crystal & space group & system & functional & result \\
\hline
Nb2Rh3Ni3 & Pmmm & neutral O interstitial, 32-atom cell & HSE03 & density of states within about 0.4 eV of the Fermi energy 0.425 states/eV per atom \\
Al$_2$Ba$_6$Sb$_4$SO$_{17}$ & No. 12 & - & GGA-PBEsol & density of states within about 0.4 eV of the Fermi energy 0.068 states/eV per atom \\
V2W & Fd-3m & neutral V-on-W antisite, 24-atom cell & GGA-PBEsol & density of states within about 0.4 eV of the Fermi energy 0.600 states/eV per atom \\
L12 Rh$_3$Ta & - & - & r2SCAN+SOC & density of states within about 0.4 eV of the Fermi energy 0.552 states/eV per atom \\
CuMgSb & No. 36 & Sn$_{\mathrm{Sb}}$, 1 in every 8 substituted & HISS & density of states within about 0.4 eV of the Fermi energy 0.104 states/eV per atom \\
Al$_7$Ni$_2$Ru$_5$ & No. 123 & Co$_{\mathrm{Ru}}$ (next to 8 Al, 2 Ni and 4 Ru), x_Co = 10% & r²SCAN & density of states within about 0.4 eV of the Fermi energy 0.497 states/eV per atom \\
Hf$_6$C$_5$ & No. 166 & - & TM & density of states within about 0.4 eV of the Fermi energy 0.416 states/eV per atom \\
CuSrGe & No. 129 & Ge$_{\mathrm{i}}^{0}$, simulation box of 24 atoms & GGA-PBEsol & density of states within about 0.4 eV of the Fermi energy 0.412 states/eV per atom \\
SnGaRu$_2$Sc$_4$ & No. 166 & Sc$_{\mathrm{Ga}}^{0}$, simulation box of 32 atoms & r²SCAN & density of states within about 0.4 eV of the Fermi energy 0.591 states/eV per atom \\
Cu$_3$Ni & No. 166 & Pt$_{\mathrm{Cu}}$ (site 3 of 4), x_Pt = 16.7% & r²SCAN & density of states within about 0.4 eV of the Fermi energy 0.715 states/eV per atom \\
CoFeBaP$_2$ & No. 119 & Co$_{\mathrm{Fe}}^{0}$, simulation box of 25 atoms & TM & density of states within about 0.4 eV of the Fermi energy 0.610 states/eV per atom \\
MnCoPtNi & Pmmm & - & r²SCAN & density of states within about 0.4 eV of the Fermi energy 0.579 states/eV per atom; degree of spin polarisation around E$_F$ -39.51 %; largest local spin magnetic moment μ$_{spin}$ 3.847 μ_B \\